First-principles data

When PtS₄Se₄Sn₃ (space group C2/m) is calculated with HSE06@PBE, the calculated energy band gap is 0.83 eV.

We ran PET-OMat-S (machine-learned potential) on Mn3FeCo4B4 (space group Amm2) and found that its transverse wave speed c_T in a polycrystalline solid is 4.011 km/s and its Debye temperature from elastic constants is 641.7 K.

When the (11-20) surface of TiSiC2 (space group P3m1) (8.1 Å film) is calculated with DFT (PBE), the ionization potential is 4.15 eV.

We ran revTPSS on titanium monoaluminide (space group P6̄m2) and found that its density of states within about 0.4 eV of the Fermi energy is 1.050 states/eV per atom.

We ran MACE-MPA-0 (machine-learned potential) on ordered Na₀.₅Li₀.₅TaO₃ (space group R3) and found that its bulk modulus B is 71 GPa.

We ran DFT-LDA on SSeW (space group R3m) and found that its mean atomic volume is 18.2 Å^3/atom.

We ran DFT (PBE) on a substitutional Ce impurity at the Ge site (site 5 of 5) in SiGe5N8 (space group Pm) (1 out of 10) and found that its calculated widest DOS gap near the Fermi level E_F is 1.212 eV and its calculated electronic gap between occupied and empty levels is 1.212 eV.

We ran DFT (PBEsol) on ordered Sn₀.₅Si₀.₅O₂ (space group P2₁) and found that its mean atomic volume is 14.7 Å^3/atom.